| Crystal | Space group | Theory | Stiffness coefficient c45 [GPa] | Stiffness coefficient c46 [GPa] | Stiffness coefficient c56 [GPa] |
|---|---|---|---|---|---|
| triclinic C10H10N6 | P-1 | r²SCAN+rVV10 | 0.6 | -1.4 | -1.6 |